| formula | system | theory | remark | free-surface segregation energy from a substitutional site in bulk Mo (negative if bound) (solute at its most stable site on either fracture surface) [eV] |
|---|---|---|---|---|
| Al solute at the Σ5(310)[001] STGB in bcc Mo | one solute atom per 0.78 nm² | r2SCAN meta-GGA | not checked against measurements | -1.23 |